Simulation summary

We ran HSE06 on KLu2FeSe6 [R-3] and found that its electronic density of states near the Fermi level (within about 0.2 eV) is 0.254 states/eV per atom, its degree of spin polarisation around E_F is 68.43 % and its largest atomic spin magnetic moment is 3.868 μB.